Formula & Case & Theory & Remark & D(0 K) [eV] \\
\hline
gas-phase dissociation GeMe3Et⁺ → GeMe2Et + CH3⁺ & - & ωB97M-V//ωB97X-D3(BJ) & not checked against measurements & 4.67 \\
gas-phase dissociation iPrCpH⁺ → C7H9 (SMILES C[CH]C1=CC=CC1) + CH3⁺ & parent molecule: 1-isopropylcyclopentadiene & ωB97M-V//ωB97X-D3(BJ) & not checked against measurements & 4.87 \\